Calculated properties

formula & symmetry & system & theory & result \\
\hline
kieserite-type MgSeO4·H2O & C2/c, No. 15 & calculated at 300 K & r2SCAN & lattice thermal conductivity along the a axis 5.4 W/(m·K); lattice thermal conductivity κl in the b direction 4.8 W/(m·K); κL along c 4.6 W/(m·K) \\
Ca6GeO8 & Fm-3m, No. 225 & valence-band holes & HSE06+SOC & Seebeck coefficient S at T = 900 K and doping concentration 1e+18 cm⁻³ 858 μV K⁻¹; Seebeck coefficient S at T = 900 K and doping concentration 1e+19 cm⁻³ 659 μV K⁻¹; Seebeck coefficient S at T = 900 K and doping concentration 1e+20 cm⁻³ 461 μV K⁻¹; Seebeck coefficient S at T = 900 K and doping concentration 1e+21 cm⁻³ 262 μV K⁻¹ \\